Computed values

Within r2SCAN+rVV10, cubic AlAs(100) with a cubic NaBr(100) overlayer, lattice match 2 is found to have a work of separation of 0.468 J/m², a minimum interfacial distance of 2.95 Å and an interface dipole potential step ΔV of -1.78 eV. Within r2SCAN+rVV10, Mg(0001) on an YF3(111) (β-YF3 structure) substrate (remark: this method failed a lab check: a work of adhesion's change between two substrates) is found to have a work of separation of 0.500 J/m², a W_adh (upper limit 2 × metal surface energy) of 0.499 J/m² and a wetting angle θ of 104 °. rhombohedral AgScO2(01-12) with a cubic BaO(100) overlayer was studied in r2SCAN+rVV10, where its work of separation equals 0.809 J/m², its minimum interfacial distance equals 2.04 Å and its interface dipole potential step ΔV equals -1.87 eV. Fd-3m NdPt2(100) on I4/mmm Mn2Au(001) was studied in r2SCAN+rVV10, where its work of separation equals 3.36 J/m², its minimum interfacial distance equals 2.47 Å and its contact potential equals 0.292 eV. Cmcm YGe3(001) on P63/mmc K3Sb(0001) was studied in r2SCAN+rVV10 (remark: this method failed a lab check: work of separation), where its work of separation equals 0.745 J/m². monoclinic ZnV2O6(10-1) with a trigonal BeF2(10-11) overlayer was studied in r2SCAN+rVV10, where its work of separation equals 0.650 J/m², its minimum interfacial distance equals 1.59 Å and its interface dipole potential step ΔV equals -0.389 eV. cubic Si(110) with a cubic Y2O3(110) overlayer was studied in r2SCAN+rVV10, where its work of separation equals 2.04 J/m², its minimum interfacial distance equals 1.71 Å and its interface dipole potential step ΔV equals -3.42 eV. Within r2SCAN+rVV10, triclinic In4Sn3O12(001) with a cubic NiAl(111) overlayer, lattice match 2 (remark: this method failed a lab check: work of separation) is found to have a work of separation of 2.78 J/m². Fm-3m KF(100) on Pm-3m TlCl(100) was studied in r2SCAN+rVV10, where its work of separation equals 0.202 J/m², its minimum interfacial distance equals 2.78 Å and its interface dipole potential step ΔV equals -0.294 eV. Within r2SCAN+rVV10, orthorhombic GeSe(100) with a tetragonal MgF2(101) overlayer, lattice match 2 is found to have a work of separation of 0.279 J/m², a minimum interfacial distance of 2.80 Å and an interface dipole potential step ΔV of -0.346 eV. Rh(001) on a GeO2(110) (rutile structure) substrate was studied in r2SCAN+rVV10 (remark: this method failed a lab check: a work of adhesion's change between two substrates), where its work of separation equals 1.73 J/m², its W_adh (upper limit 2 × metal surface energy) equals 1.73 J/m² and its wetting angle θ equals 116 °. tetragonal AgAlTe2(101) with a cubic GaP(110) overlayer was studied in r2SCAN+rVV10, where its work of separation equals 0.506 J/m², its minimum interfacial distance equals 2.38 Å and its interface dipole potential step ΔV equals 0.107 eV. Within r2SCAN+rVV10, cubic ZnS(110) with an orthorhombic YScO3(100) overlayer is found to have a work of separation of 1.22 J/m², a minimum interfacial distance of 1.99 Å and an interface dipole potential step ΔV of -1.16 eV. Within r2SCAN+rVV10, TaN(10-10) (P-62m) with a hexagonal Sr(10-11) overlayer is found to have a work of separation of 2.39 J/m², a minimum interfacial distance of 2.40 Å and a contact potential of -1.23 eV. monoclinic As2Te3(001) with a trigonal SrMg2N2(0001) overlayer was studied in r2SCAN+rVV10, where its work of separation equals 0.521 J/m², its minimum interfacial distance equals 2.66 Å and its interface dipole potential step ΔV equals -0.975 eV. tetragonal Cu2ZnGeSe4(001) with a cubic RbF(100) overlayer was studied in r2SCAN+rVV10, where its work of separation equals 0.413 J/m², its minimum interfacial distance equals 2.09 Å and its interface dipole potential step ΔV equals -2.06 eV. Fm-3m LiBr(110) on Immm Rb2PtS2(013) was studied in r2SCAN+rVV10, where its work of separation equals 0.609 J/m², its minimum interfacial distance equals 2.26 Å and its interface dipole potential step ΔV equals 2.22 eV. cubic Pd(100) with a cubic Cu(100) overlayer was studied in r2SCAN+rVV10, where its work of separation equals 3.86 J/m², its minimum interfacial distance equals 2.46 Å and its contact potential equals -0.565 eV. Within r2SCAN+rVV10, cubic PrHg(110) with a cubic Pt(110) overlayer, lattice match 2 is found to have a work of separation of 4.51 J/m², a minimum interfacial distance of 2.77 Å and a contact potential of 2.12 eV. trigonal MgCl2(0001) with a SiO2(101) (P4_12_12) overlayer was studied in r2SCAN+rVV10, where its work of separation equals 0.533 J/m², its minimum interfacial distance equals 1.85 Å and its interface dipole potential step ΔV equals 0.935 eV. Within r2SCAN+rVV10, hexagonal Hf(10-10) with a tetragonal RuO2(110) overlayer is found to have a work of separation of 7.20 J/m², a minimum interfacial distance of 1.97 Å and a contact potential of 1.62 eV. P42/nmc ZrO2(001) on Pca21 HfO2(100) was studied in r2SCAN+rVV10, where its work of separation equals 3.49 J/m², its minimum interfacial distance equals 2.13 Å and its interface dipole potential step ΔV equals -0.103 eV. trigonal CaMg2As2(0001) with a cubic SrO(100) overlayer, lattice match 2 was studied in r2SCAN+rVV10, where its work of separation equals 1.16 J/m², its minimum interfacial distance equals 1.97 Å and its interface dipole potential step ΔV equals -2.15 eV. Within r2SCAN+rVV10, Pm-3m CoAl(110) on Fm-3m CaS(100), fit 2 (remark: this method failed a lab check: work of separation) is found to have a work of separation of 0.722 J/m². Within r2SCAN+rVV10, orthorhombic Zn2PN3(100) with an orthorhombic GdGaO3(110) overlayer is found to have a work of separation of 1.64 J/m², a minimum interfacial distance of 1.98 Å and an interface dipole potential step ΔV of -0.652 eV. Within r2SCAN+rVV10, Pm-3m KZnF3(110) on P-3m1 Ba3MgNb2O9(10-12), fit 3 is found to have a work of separation of 2.22 J/m², a minimum interfacial distance of 1.95 Å and an interface dipole potential step ΔV of 0.469 eV. Within r2SCAN+rVV10, orthorhombic BaCu2Se2(101) with a SnSe(100) (Pnma) overlayer, lattice match 2 is found to have a work of separation of 0.563 J/m², a minimum interfacial distance of 2.41 Å and an interface dipole potential step ΔV of -0.681 eV. trigonal MgO2H2(0001) with a hexagonal BeO(0001)A overlayer was studied in r2SCAN+rVV10, where its work of separation equals 0.708 J/m², its minimum interfacial distance equals 1.72 Å and its interface dipole potential step ΔV equals 2.53 eV. Within r2SCAN+rVV10, orthorhombic P(010) with a cubic NaCl(100) overlayer, lattice match 2 is found to have a work of separation of 0.250 J/m², a minimum interfacial distance of 3.52 Å and an interface dipole potential step ΔV of -0.0443 eV. Within r2SCAN+rVV10, monoclinic Ba2Bi2O5(10-1) with a cubic SrCl2(111) overlayer is found to have a work of separation of 0.316 J/m², a minimum interfacial distance of 2.47 Å and an interface dipole potential step ΔV of 1.02 eV. P-4m2 InGaP2(112) [zincblende (110)] on Fd-3m La2Zr2O7(110) was studied in r2SCAN+rVV10, where its work of separation equals 0.850 J/m², its minimum interfacial distance equals 1.92 Å and its interface dipole potential step ΔV equals 1.58 eV. cubic ZnS(110) with a tetragonal Zr3Te(100) overlayer was studied in r2SCAN+rVV10 (remark: this method failed a lab check: work of separation), where its work of separation equals 1.86 J/m².